DFT results

HSE06 predicts that C on O's site next to Nb on Hf's site in monoclinic HfO2 (P21/c) (charge 0, spin 1/2, on the O site with 4 Hf at a mean 2.20 Å, about C1 symmetry, nucleus: O with 3 Hf at 2.14 to 2.24 Å and 1 Nb at 2.23 Å, 2.53 Å from the atom with the most spin) (remark: this charge is never the stable one) has an isotropic part of the ¹⁷O hyperfine tensor of -29.0 MHz, a ¹⁷O anisotropic HFCC A_aniso (A∥ = A_iso + 2A_aniso) of -11.0 MHz, a ¹⁷O CQ of -1.56 MHz, an EFG asymmetry parameter η of 0.51, an atomic spin population (Voronoi partitioning) of 0.068 electrons and a site-projected net spin of s character (PAW sphere) of 0.004 electrons.